First-principles data

Ru(CH2C(CH)CH2) adsorbed on Al/Ru-terminated RuAl(110) / RPBE//rev-vdW-DF2 (remark: the same calculation in rev-vdW-DF2 missed its lab check) / formation energy (against Ru(s), CH4(g) and H2(g)) 5.65 eV
amorphous indium gallium oxide (In:Ga = 3:1 in atomic ratio) with interstitial fluorine, site where it relaxes to a fluoride ion in the -1 charge state, F coordinated to Ga (1.98 Å) and In (2.24 Å), Fermi level at the CBM, relative to ½F$_{2}$ / HSE06 (remark: a learned potential made the glass; not checked against measurements; one site in one model; includes a lasting rearrangement of the glass) / formation energy (charge -1) -2.60 eV
CH3CH2C adsorbed on Si-terminated Mo5Si3(110) / RPBE//rev-vdW-DF2 (remark: the same calculation in rev-vdW-DF2 missed its lab check) / formation energy (against CH4(g) and H2(g)) 2.85 eV
CH$_{2}$CH$_{2}$I adsorbed on the Ir(111) surface precovered with 7.8 × 10^14 CO/cm², simulation cell of 1.03 nm² in the surface plane / RPBE//rev-vdW-DF2 (remark: the same calculation in rev-vdW-DF2 missed its lab check on clean surfaces; the layer rearranges into a higher form than its reference, and a lower one may exist) / formation energy (against CH4(g), HI(g) and H2(g)) 3.66 eV / change in adsorption energy from the clean surface (positive if weaker) 1.87 eV
CH$_{3}$N(CH$_{3}$)CH$_{2}$CH$_{2}$ on the Al-terminated (10$\bar{1}$1) surface of Ni$_{2}$Al$_{3}$ / optB88-vdW//rev-vdW-DF2 (remark: the same calculation in rev-vdW-DF2 missed its lab check) / formation energy (against CH4(g), NH3(g) and H2(g)) 1.73 eV
SiH$_{2}$I* on Co/Si-terminated CoSi(100) precovered with 20.5 Co*/nm², simulation cell of 1.17 nm² in the surface plane / optB88-vdW//rev-vdW-DF2 (remark: the same calculation in rev-vdW-DF2 missed its lab check on clean surfaces; an adsorbed state may be short-lived) / formation energy (against SiH4(g), HI(g) and H2(g)) -3.02 eV / change in adsorption energy from the clean surface (positive if weaker) -0.48 eV
Hf(N(CH3)2)4(NH3) adsorbed on Hf/N-terminated HfN(100) / RPBE//rev-vdW-DF2 (remark: the same calculation in rev-vdW-DF2 missed its lab check) / formation energy (against Hf(s), CH4(g), NH3(g) and H2(g)) 7.82 eV
CH$_{2}$NH$_{2}$ adsorbed on η2-CuAl(001) terminated by Al and Cu (axes b < c < a) / r2SCAN+rVV10//rev-vdW-DF2 (remark: the same calculation in rev-vdW-DF2 missed its lab check) / formation energy (against CH4(g), NH3(g) and H2(g)) -0.12 eV
SiF$_{2}$CH$_{3}$* on Co/Si-terminated CoSi$_{2}$(110) / rev-vdW-DF2 (remark: this method missed its lab check) / formation energy (against CH4(g), SiH4(g), HF(g) and H2(g)) -3.13 eV
C2 adsorbed on Si-terminated NbSi2(10-12) precovered with 11.7 Si per nm², 1.53 nm² cell / r2SCAN+rVV10//rev-vdW-DF2 (remark: the same calculation in rev-vdW-DF2 missed its lab check on clean surfaces; the surface itself rearranges; the layer rearranges into a lower form than its reference) / formation energy (against CH4(g) and H2(g)) 4.16 eV / change in adsorption energy from the clean surface (positive if weaker) 0.53 eV
O-vacancy defect near the SiO$_{2}$–4H-SiC(1$\bar{1}$00) interface, 1.3 Å into the amorphous SiO2 from interface 1, at a site bonded to 2 Si, Fermi level at the VBM of 4H-SiC, against O2 molecules / r2SCAN (remark: one site in one model; its rebonding leaves an atom further out short of a bond; not converged with the cell's size; not checked against measurements) / formation energy (charge +2) 6.34 eV
V_Al near the interfaces of SiO$_{2}$ on polar-terminated Al$_{0.25}$Ga$_{0.75}$N, 5.8 Å into the Al0.25Ga0.75N from interface 1, the metal face, (0001), of Al0.25Ga0.75N against SiO2, at a site bonded to 4 N, Fermi level at the VBM of Al0.25Ga0.75N, against fcc Al / HSE06 (remark: one site in one model; not converged with the cell's size; a hybrid's energy for a metal is a doubtful reference; not checked against measurements) / formation energy (charge -2) 13.11 eV
PtO(cod) adsorbed on Pt(111), cod: 1,5-cyclooctadiene / rev-vdW-DF2 (remark: this method missed its lab check) / formation energy (against Pt(s), CH4(g), H2O(g) and H2(g)) 7.61 eV
EtCp adsorbed on Rh(100) / r2SCAN+rVV10//rev-vdW-DF2 (remark: the same calculation in rev-vdW-DF2 missed its lab check) / formation energy (against CH4(g) and H2(g)) 4.70 eV
O vacancy near the a-Al$_{2}$O$_{3}$/SnO(001) interface, within amorphous Al$_{2}$O$_{3}$ at 6.1 Å from interface 2, bonded neighbors of site: 3 Al, E$_{F}$ − E$_{V}$(SnO) = 0, vs. molecular O$_{2}$ / HSE06+D3(BJ) (remark: one site in one model; not checked against measurements) / formation energy (charge +1) 6.18 eV
interstitial chlorine in amorphous indium gallium zinc oxide (In:Ga:Zn = 5:1:3), averaged over sites, E$_{F}$ = CBM, ½Cl$_{2}$ reference / HSE06 (relaxed in HSE06) (remark: a learned potential made the glass; not checked against measurements) / formation energy (charge -1) -0.50 eV
vacant O site in amorphous In–W–Zn oxide (In:W:Zn = 3:1:2), averaged over sites, E$_{F}$ = CBM, ½O$_{2}$ reference / HSE06 (remark: a learned potential made the glass; not checked against measurements; single trapped electrons weren't searched, and may be lower in hybrids; some of its traps are shallow in r2SCAN, and may ionise in a larger cell; at some sites another trap is over 1 eV lower) / formation energy (charge 0) 3.36 eV
SiHI$_{2}$ adsorbed on Cl-precovered (8.9 nm⁻²) Si-terminated Mo$_{3}$Si(110), simulation cell of 1.35 nm² in the surface plane / r2SCAN+rVV10//rev-vdW-DF2 (remark: the same calculation in rev-vdW-DF2 missed its lab check on clean surfaces; the surface itself rearranges) / formation energy (against HI(g), SiH4(g) and H2(g)) -0.69 eV
O vacancy near the interface of a Hf$_{0.5}$Zr$_{0.5}$O$_{2}$ and SiO$_{2}$ bilayer on Si(001), Hf$_{0.5}$Zr$_{0.5}$O$_{2}$ outermost, 2.6 Å into the amorphous SiO2 from interface 4, the lower (001) face of Si against SiO2, at a site bonded to 2 Si, Fermi level at the VBM of Si, against O2 molecules / HISS (remark: one site in one model; includes a wider rearrangement of the stack; not converged with the cell's size; not checked against measurements) / formation energy (charge +2) 5.54 eV / formation energy (charge 0) 5.85 eV
Ru(chd) adsorbed on Ru(10-15) precovered with 13.3 O per nm², 1.35 nm² cell, chd: 1,3-cyclohexadiene / optB88-vdW//rev-vdW-DF2 (remark: the same calculation in rev-vdW-DF2 missed its lab check on clean surfaces; the layer rearranges into a higher form than its reference, and a lower one may exist; the search may have missed a lower arrangement of the layer) / formation energy (against Ru(s), CH4(g) and H2(g)) 5.22 eV
adsorbed H atom on δ-phase Ni$_{2}$Si(100) (setting b < a < c) with Ni termination and a precoverage of 3.8 SiCl per nm², simulation cell of 1.05 nm² in the surface plane / optB88-vdW//rev-vdW-DF2 (remark: the same calculation in rev-vdW-DF2 missed its lab check on clean surfaces) / formation energy (against H2(g)) -0.27 eV / change in adsorption energy from the clean surface (positive if weaker) -0.05 eV
substitutional nitrogen impurity (N_O) in an amorphous oxide of In and Ga in the atomic ratio 1:5, at an O site with original Ga–O bond lengths of 1.84, 1.85 and 2.14 Å, E$_{F}$ at the CBM, referenced to ½N$_{2}$ and ½O$_{2}$ / r2SCAN (remark: a learned potential made the glass; not checked against measurements, and a related check on crystals missed; one site in one model) / formation energy (charge +1) 5.23 eV / formation energy (charge -1) 4.00 eV
Ni(CH$_{2}$CHCH$_{2}$) adsorbed on Ni-precovered (15.6 nm⁻²) Si-terminated NiSi$_{2}$(111), simulation cell of 1.15 nm² in the surface plane / r2SCAN+rVV10//rev-vdW-DF2 (remark: the same calculation in rev-vdW-DF2 missed its lab check on clean surfaces) / formation energy (against Ni(s), CH4(g) and H2(g)) 2.66 eV / change in adsorption energy from the clean surface (positive if weaker) 0.84 eV
N_O defect near the Al$_{2}$O$_{3}$-on-GaN(0001) interface, 0.8 Å into the amorphous Al2O3 from interface 1, the Ga face, (0001), of GaN against Al2O3, at a site bonded to 2 Al + 1 Ga, Fermi level at the VBM of GaN, against N2 molecules and O2 molecules / r2SCAN (remark: one site in one model; not checked against measurements) / formation energy (charge +1) 4.70 eV / formation energy (charge 0) 4.93 eV / formation energy (charge -1) 5.71 eV